DFT results

With DFT-LDA, we obtain for a superlattice of alternating (110) layers of perovskite SrTiO$_3$ and CaTiO$_3$ (1 and 3 cation planes in turn, stress-free, space group Pcc2, pseudocubic axes a ≤ b) (remark: not checked against measurements) a lattice constant a of 3.784 Å, a lattice constant b of 3.784 Å, a lattice constant c of 3.826 Å, a volume per formula unit of 54.79 Å³, a mean bond angle at the anions that join octahedra of 156.5 degrees and a largest deviation of a cell angle from 90° of 0.1 degrees.

With DFT-LDA, we obtain for rock-salt Al$_{0.75}$Sc$_{0.25}$N co-doped with 2.08 at.% Mg and 2.08 at.% Hf (cation basis) (zero stress, one Al$_{34}$Sc$_{12}$HfMgN$_{48}$ special quasirandom structure (SQS)) (remark: not checked against measurements) a lattice constant a of 4.156 Å.

With DFT (PBEsol), we obtain for layered hexagonal phase of ZnO containing sodium at 4.17% and yttrium at 4.17% of the cation sites, constrained to stay flat (zero stress, one Zn$_{44}$Na$_2$Y$_2$O$_{48}$ special quasirandom structure (SQS)) (remark: not checked against measurements) a lattice constant a of 3.447 Å and a lattice constant c of 4.505 Å.

Calculations on layered hexagonal phase of GaN containing calcium at 16.7% and zirconium at 16.7% of the cation sites, constrained to stay flat (Ga$_{32}$Ca$_8$Zr$_8$N$_{48}$ SQS supercell, one configuration, coherent with wurtzite (0001) at +2% biaxial strain) with r2SCAN+rVV10 (remark: not checked against measurements) yield a lattice constant a of 3.423 Å and a lattice constant c of 4.842 Å.